Simulation summary

uncovered (110) face of molybdenum, Si atom (in BrSi; bonded to Br, and to 4 Mo of the surface) of reacted SiBr4 (split into BrSi (on Mo) and 3 × Br (on Mo)), 0.89 nm⁻² coverage by r²SCAN+rVV10 (remark: other products may be lower) → Si-Br bond distance 2.23 Å, length of the shortest bond from silicon to surface molybdenum 2.44 Å, longest Si–Mo bond length to the surface 2.78 Å, Δz above the uppermost heavy atom of the adsorbate-free surface 1.8 Å